First-principles data

When the HgSSeZn (11-20) surface (space group P3m1) (4.0 Å film) is calculated with PBEsol, the E_vac − E_CBM is 3.85 eV. We ran PW91 on the (110) surface of zinc-blende GaAs (space group F-43m) (10.1 Å film) and found that its E_vac − E_CBM is 4.02 eV. When it is measured, the electron affinity is 4.13 eV (single crystal, (110) face, 298 K, cleaved surface, from ionisation energy minus band gap). When the AlBN2 (010) surface (space group Cm) (8.2 Å film) is calculated with HSE06@PBE, the E_vac − E_CBM is 2.37 eV. We ran HSE06@PBE on the wurtzite GaP (10-10) surface (space group P63mc) (6.7 Å film) and found that its E_vac − E_CBM is 3.50 eV. As measured, GaP (cubic, F-43m) has an electron affinity of 4 eV. We ran HSE06 on the chalcopyrite AgAlS2 (110) surface (space group I-42d) (8.0 Å film) and found that its E_vac − E_CBM is 3.55 eV. When a 2D sheet of Mo3S8W is calculated with HSE06@PBE, the E_vac − E_CBM is 3.69 eV. When a sheet of BiSbTe3 (space group R3m) (3 layers) is calculated with r²SCAN+rVV10 (remark: doubtful), the E_vac − E_CBM is 4.49 eV. We ran HSE06@PBE on the B1 OZn (001) surface (10.7 Å film) and found that its E_vac − E_CBM is 3.97 eV. When OZn (wurtzite, P63mc) is measured, the electron affinity is 4.35 eV. When the AlAs2Ga2Sb (100) surface (space group I-4m2) (6.3 Å film) is calculated with PBEsol, the E_vac − E_CBM is 4.81 eV. We ran PBEsol on the (11-20) surface of Hg5S3Se2 (space group R3m) (8.5 Å film) and found that its E_vac − E_CBM is 4.72 eV. We ran HSE06@PBE on a 2D sheet of CdCl2 (space group R-3m) (1 layer) and found that its E_vac − E_CBM is 3.68 eV. When the As5GaIn4 (100) surface (space group Imm2) (6.5 Å film) is calculated with SCAN, the E_vac − E_CBM is 4.42 eV. When the MgSSeSn (11-20) surface (space group R3m) (3.9 Å film) is calculated with vdW-DF2, the E_vac − E_CBM is 2.84 eV. We ran PBE on the CuInTe2 (010) surface (space group C2/m) (4.1 Å film) and found that its E_vac − E_CBM is 3.76 eV. When the tetragonal HfO3Sr (100) surface (space group I4/mcm) (8.7 Å film) is calculated with PBE, the E_vac − E_CBM is 2.34 eV. We ran PBE on the cubic Cl2Sr (111) surface (8.0 Å film) and found that its E_vac − E_CBM is 2.25 eV.